| formula | space group | method | Curie Weiss temperature [K] |
|---|---|---|---|
| K3Na3CuBr8 | C2/m | r2SCAN+U+rVV10 | -1.2 |
| orthorhombic cobalt niobium oxide (CoNb₂O₆) | Pbcn | r2SCAN+U | 7.9 |
| tetragonal Zr₂Gd₂O₅Se₂ | I4/mmm | r²SCAN | -7.0 |
| monoclinic calcium hafnium molybdenum oxide (Ca₂HfMoO₆) | P2₁/c | r2SCAN+U | -5.5 |
| CrVO4-type VPO4 | Cmcm | r2SCAN+U | -97 |
| monoclinic rubidium lithium vanadium chloride (Rb₂LiVCl₆) | C2/m | r2SCAN+U | 1.4 |
| monoclinic Cu₃Fe₂Se₆O₁₈ | P2₁/c | r2SCAN+U | -67 |
| tetragonal Ti₁₂CuZn₃ intermetallic | P4/mmm | r²SCAN | 58 |
| ZrCo3Al2 | P4/mmm | r²SCAN | -29 |
| cubic thallium magnesium manganese fluoride (Tl₂MgMnF₆) | Fm3̄m | r2SCAN+U | -3.0 |
| beta-Sr2CrO4 | Pna21 | r2SCAN+U | 0.45 |
| rhombohedral yttrium chromium oxide (Y₃CrO₆) | R3̄ | r2SCAN+U | 0.29 |
| SrCo3O6 | C2/m | r2SCAN+U | -23 |
| Ba2BiPdO6 | C2/m | r²SCAN | -62 |
| monoclinic GdO₂H₂Br | P2₁/m | r2SCAN+rVV10 | -2.2 |
| K2NaVF6 | R-3m | r2SCAN+U | -0.037 |